First-principles data

* SrMg8Rh4 (I4/mmm): r2SCAN meta-GGA states at the Fermi level 0.45 per eV per atom